Computed values

ordered Sn0.25Si0.75 (I-42d) | r2SCAN meta-GGA | atomic volume: 23 A^3/atom
ordered Ba0.5Ca0.5HgGe (P-3m1), superlattice with 1/1 periodicity | PBEsol+D3(BJ) (remark: doubtful: it includes the strain energy of another functional's geometry) | ΔH_f: -0.6 eV/atom